{"compound": "polar o-HfO2 co-doped with cation-site Sc (6.25%) and anion-site F (3.12%)", "system": "fully relaxed, single Hf30Sc2O62F2 SQS", "method": "r2SCAN+rVV10", "remark": "not checked against measurements", "mean optical dielectric constant": 4.66}
{"compound": "tetragonal ZrO2 (P42/nmc) whose cation sites are 6.25% Al and 3.12% Ce and whose O sites are 1.56% vacant for charge compensation", "system": "fully relaxed, single Zr29Al2CeO63 SQS", "method": "LDA", "remark": "not checked against measurements", "mean optical dielectric constant": 5.53}